Simulation summary

| Crystal | System | Method | Remark | Result |
|---|---|---|---|---|
| amorphous InGaZnO4 | O atom (bonded to 1 In, 1 Ga and 2 Zn at 1.85 to 2.17 Å), defect-free, quenched sample 2 | r2SCAN | such values missed their lab check; a learned potential made the glass | quadrupole coupling C_Q of ¹⁷O -1.94 MHz; field-gradient asymmetry η 0.83 |
| initially bare α-quartz SiO2(0001), closed by siloxane bridges, after replacing 2.8 O per nm² by 2 Cl each | reaction O(surface) + Cl2(g) → 2 Cl(surface) + 1/2 O2(g), 1.44 nm² cell | r²SCAN+rVV10 | not checked against measurements; a rebuilt layer, which a real surface needn't reach | mean reaction energy (from zero up to this coverage) 0.77 eV |